As measured, K3SnSe3 (monoclinic) has a density of 3.395 g/cm³ (203 K, X-ray density). At the r2SCAN level, K3SnSe3 (P2_1/c) shows a crystal density of 3.32 g/cm^3, an energy relative to competing phases of -14 meV/atom and a cohesive energy (E_coh) of 3.10 eV atom⁻¹.